With HSE, we obtain for Al on Si's site next to Be on Si's site in 4H-SiC (P63mc) (4H polytype, charge -1, spin 1, on the hexagonal site of Si and the hexagonal site of Si, about C1 symmetry) (remark: such values missed their lab check; the ground state is unsure; not corrected for spin contamination) a D_SS of 2278 MHz and an unsigned ZFS E value (electron spin dipolar term only) of 315 MHz.